Simulation summary

Dissolved Nb in ZrC in Fm-3m (rich limits set by the pure elements or spontaneous vacancies, ignoring other compounds) was studied in PBEsol on r2SCAN geometries (remark: the same calculation in r2SCAN missed its lab check; this route is in doubt), where its equilibrium activation energy of diffusion by Zr vacancies, from its most stable site (Zr-rich) equals 12.18 eV and its equilibrium activation energy of diffusion by Zr vacancies, from its most stable site (C-rich) equals 11.21 eV. Within RPBE on r2SCAN geometries, antimony impurity atoms dissolved in ZrB2 in P6/mmm (rich limits from the elemental reference phases or the onset of spontaneous vacancy formation, neglecting secondary compound phases) (remark: the same calculation in r2SCAN missed its lab check; may not be converged with the cell's size; this route is in doubt) is found to have an equilibrium activation energy of diffusion by Zr vacancies, from its most stable site (Zr-rich) of 10.48 eV and an equilibrium activation energy of diffusion by Zr vacancies, from its most stable site (B-rich) of 6.22 eV. Within RPBE on r2SCAN geometries, manganese impurity atoms dissolved in ZrSi2 in Cmcm (rich limits from the elemental reference phases or the onset of spontaneous vacancy formation, neglecting secondary compound phases) (remark: the same calculation in r2SCAN missed its lab check) is found to have an equilibrium activation energy of diffusion by Zr vacancies, from its most stable site (Zr-rich) of 9.52 eV and an equilibrium activation energy of diffusion by Zr vacancies, from its most stable site (Si-rich) of 6.20 eV.